| Compound | Space group | Method | E_f [eV atom⁻¹] |
|---|---|---|---|
| CeOF2 | P212121 | r²SCAN | -3.88 |
| SrSiAs2 | I-42d | r2SCANh | -0.76 |